Simulation summary

Calculations on P substituting for Te (next to 1 Bi and 5 Sb) in a sheet of BiSb3Se4Te2 (1 in 4) with PBEsol+D3(BJ) (remark: doubtful) yield a net spin moment of the cell of 0.320 μB and a largest spin moment on one atom of 0.034 μB. With r²SCAN, we obtain for a Bi(Si) center in LiGaSi2O6 clinopyroxene (C2/c) (on 1 of 8 sublattice sites) a net spin moment of the cell of 1 μB and a largest spin moment on one atom of 0.254 μB. With r²SCAN, we obtain for a Mg(Tl) center in Fr2TlRhF6 (Fm-3m) (on 1 of 4 sublattice sites) a net spin moment of the cell of 1 μB and a largest spin moment on one atom of 0.267 μB. With r²SCAN+rVV10, we obtain for a Cl(O) center (2-fold site) in NaCdVO4 (Cmcm) (on 1 of 16 sublattice sites) a net spin moment of the cell of 1 μB. Calculations on a Cd(Al) center in BaAlBO3F2 (P-62c) (on 1 of 6 sublattice sites) with r²SCAN yield a net spin moment of the cell of 1 μB and a largest spin moment on one atom of 0.156 μB. Calculations on Au substituting for Zn in ilmenite-type ZnSiO3 (R-3) (1 in 8) with mBEEF yield a net spin moment of the cell of 1 μB and a largest spin moment on one atom of 0.523 μB. Calculations on Ga substituting for Ni (site 2 of 3) in Ba6Ni5O15 (R32) (1 in 5) with PBEsol+U yield a net spin moment of the cell of 1 μB and a largest spin moment on one atom of 0.842 μB. Calculations on a Mn(Ge) center in scheelite ZrGeO4 (25% Mn doping) with SCAN+rVV10 yield a net spin moment of the cell of 3 μB and a largest spin moment on one atom of 2.614 μB.